- TiTa2Ge2Si4 (space group C222): PBEsol softest optical mode frequency at q = 0 (negative if unstable) 94.73 cm⁻¹, λ_e-ph 0.264, electron mean free path (EMFP) at room temperature 16.39 nm
- YAu2Ge2 (space group I4/mmm): HSE06 softest optical mode frequency at q = 0 (negative if unstable) 34.72 cm⁻¹
- CoRhTa2 (space group P4/mmm): PET-OMat-S (machine-learned potential) softest optical mode frequency at q = 0 (negative if unstable) 93.26 cm⁻¹
- cinnabar CdTe (space group P3121), +1.2% biaxial strain in the (10-10) plane: Stillinger-Weber (force field) softest optical mode frequency at q = 0 (negative if unstable) 16.86 cm⁻¹
- Sn6Si3Ge (space group R3m): PBEsol softest optical mode frequency at q = 0 (negative if unstable) 29.31 cm⁻¹
- Zn2Ba2OSe2F2 (space group I4/mmm): PBEsol softest optical mode frequency at q = 0 (negative if unstable) 42.23 cm⁻¹, ⟨ε_∞⟩ 5.478, zero-frequency electronic refractive index (directional average) 2.341, refractive index difference n_e − n_o -0.274
- SnZnTi2 (space group I-4m2): optPBE-vdW softest optical mode frequency at q = 0 (negative if unstable) 107.9 cm⁻¹
- Ruddlesden-Popper ZrBa2O4, -1.5% equibiaxial strain in (001): rigid-ion Morse (force field) softest optical mode frequency at q = 0 (negative if unstable) 83.95 cm⁻¹
- ScCo2Sn (space group Fm-3m): PBEsol softest optical mode frequency at q = 0 (negative if unstable) 186.2 cm⁻¹
- PtCu3 (space group Pm-3m), +1.2% biaxial strain in the (001) plane: r2SCAN softest optical mode frequency at q = 0 (negative if unstable) 133.5 cm⁻¹
- YCuTl5 (space group P4/mmm): r2SCAN softest optical mode frequency at q = 0 (negative if unstable) 41.06 cm⁻¹
- L10 NiFe (space group P4/mmm), +3.6% shear strain between [001] and [100]: HISS softest optical mode frequency at q = 0 (negative if unstable) 241.1 cm⁻¹
- BiLaO2I2 (space group P4mm): PBEsol softest optical mode frequency at q = 0 (negative if unstable) 40.04 cm⁻¹, ⟨ε_∞⟩ 6.491, lattice thermal conductivity (κ_xx + κ_yy + κ_zz)/3 at room temperature 3.061 W/mK, lattice thermal conductivity perpendicular to the c axis at room temperature 4.447 W/mK, phonon thermal conductivity along the c-axis at room temperature 0.290 W/mK, directionally averaged lattice thermal conductivity at room temperature without isotope scattering 3.062 W/mK
- Mg2La2Cu2Si3Ge (space group C2): PET-MAD-S 1.6 (machine-learned potential) softest optical mode frequency at q = 0 (negative if unstable) 62.44 cm⁻¹
- Ba3Na3AsSb2 (space group P-62m): r2SCAN softest optical mode frequency at q = 0 (negative if unstable) 67.92 cm⁻¹
- Si2Ge3 (space group Imma): r2SCAN softest optical mode frequency at q = 0 (negative if unstable) 71.41 cm⁻¹, lattice thermal conductivity (κ_xx + κ_yy + κ_zz)/3 at room temperature 52.42 W/mK, directionally averaged lattice thermal conductivity at room temperature without isotope scattering 62.84 W/mK
- CO2 (space group R-3c): PET-OMAD-S+D3(BJ) (machine-learned potential) softest optical mode frequency at q = 0 (negative if unstable) 27.01 cm⁻¹
- B3N2P (space group I-4m2): GFN1-xTB (tight binding) softest optical mode frequency at q = 0 (negative if unstable) 328.4 cm⁻¹
- KNa2As (space group Fm-3m): LDA softest optical mode frequency at q = 0 (negative if unstable) 105.6 cm⁻¹
- RuNbAs (space group F-43m), fixed NbRuSb cell: r2SCAN softest optical mode frequency at q = 0 (negative if unstable) 156.7 cm⁻¹, ⟨ε_∞⟩ 21.21, zero-frequency electronic refractive index (directional average) 4.606, refractive index difference n_e − n_o 0.000
- SrBaAsI (space group R3m): HSE06 softest optical mode frequency at q = 0 (negative if unstable) 51.25 cm⁻¹
- chalcostibite CuSbS2 (space group Pnma), ε_[010] = -2.4%, uniaxial: r2SCAN softest optical mode frequency at q = 0 (negative if unstable) 36.44 cm⁻¹
- Cu5Ag (space group Cmmm): PET-OMat-S (machine-learned potential) softest optical mode frequency at q = 0 (negative if unstable) 111.4 cm⁻¹
- PdLaMgSi2 (space group I-4m2): PBEsol softest optical mode frequency at q = 0 (negative if unstable) 116.3 cm⁻¹, basal-plane ρ_e-ph at room temperature 14.17 μΩ·cm, c-axis electron-phonon resistivity at room temperature 20.20 μΩ·cm, λ_e-ph 0.198, electron mean free path (EMFP) at room temperature 15.16 nm
- BiPdOs (space group F-43m): optB88-vdW softest optical mode frequency at q = 0 (negative if unstable) 126.5 cm⁻¹
- Zn2Mg2STe2Se (space group Pm), fixed Cd2Zn2STe2Se cell: r2SCAN softest optical mode frequency at q = 0 (negative if unstable) 46.43 cm⁻¹
- TaLaCa2O6 (space group C2/m): PBEsol softest optical mode frequency at q = 0 (negative if unstable) -38.69 cm⁻¹, ⟨ε_∞⟩ 4.510, zero-frequency electronic refractive index (directional average) 2.124
- SrY2O4 (space group Fd-3m): PET-MAD-S 1.6+D3(BJ) (machine-learned potential) softest optical mode frequency at q = 0 (negative if unstable) 101.5 cm⁻¹, lattice thermal conductivity (κ_xx + κ_yy + κ_zz)/3 at room temperature 12.49 W/mK, directionally averaged lattice thermal conductivity at room temperature without isotope scattering 12.51 W/mK; vs observed: SrY2O4 (Pnma): thermal conductivity 7.6 W/(m K) (polycrystal, 300 K, 98.8% dense, laser flash)
- Sr2AlSbO6 (space group I4/m): PBEsol softest optical mode frequency at q = 0 (negative if unstable) 23.45 cm⁻¹
- Ba2OTe (space group P4/nmm), +1.5% [001]/[100] shear strain: r2SCAN softest optical mode frequency at q = 0 (negative if unstable) 36.54 cm⁻¹, ⟨ε_∞⟩ 4.835, zero-frequency electronic refractive index (directional average) 2.199
- Zn3CdSeTe3 (space group R3m), at 2 gigapascals: r2SCAN softest optical mode frequency at q = 0 (negative if unstable) 28.87 cm⁻¹, ⟨ε_∞⟩ 7.450, zero-frequency electronic refractive index (directional average) 2.729
- TlAgTe (space group Pnma): PBEsol softest optical mode frequency at q = 0 (negative if unstable) 24.22 cm⁻¹